First-principles data

perovskite BaSnO3, (001) film at +1% biaxial strain, space group Fmmm, pseudocubic axes a ≤ b by DFT-PBEsol (remark: the same calculation in r2SCAN+rVV10 missed its lab check; its symmetry isn't settled; the gap is narrow, which makes responses unsure; r2SCAN+rVV10 missed a lab check of how strain shifts anatase's soft mode) => soft-mode share of the ionic permittivity along a 0.36, soft-mode share of the ionic permittivity along b 0.39, soft-mode share of the ionic permittivity along c 0.40